Simulation summary

Crystal, Symmetry, Functional, Remark, Highest Γ-point phonon frequency [1/cm]
BeZn4Se4Te, Cm, HSE06 hybrid DFT, without LO-TO splitting, 472